First-principles data

compound  space group  theory  result
C15 CaPd₂  Fd3̄m  r²SCAN  per-axis rms displacement of Ca atoms from equilibrium at 0 K 0.055 Å; per-axis rms displacement of Pd atoms from equilibrium at 0 K 0.039 Å
MgB₉N  R3̄m  r²SCAN  per-axis rms displacement of Mg atoms from equilibrium at 0 K 0.062 Å; per-axis rms displacement of B atoms from equilibrium at 0 K 0.050 Å; per-axis rms displacement of N atoms from equilibrium at 0 K 0.045 Å
LaCrO₄  I4₁/amd  r²SCAN+U  per-axis rms displacement of La atoms from equilibrium at 0 K 0.034 Å; per-axis rms displacement of Cr atoms from equilibrium at 0 K 0.039 Å; per-axis rms displacement of O atoms from equilibrium at 0 K 0.065 Å
NaLiNb2O4  P-3m1  r²SCAN  per-axis rms displacement of Na atoms from equilibrium at 0 K 0.056 Å; per-axis rms displacement of Li atoms from equilibrium at 0 K 0.089 Å; per-axis rms displacement of Nb atoms from equilibrium at 0 K 0.028 Å; per-axis rms displacement of O atoms from equilibrium at 0 K 0.050 Å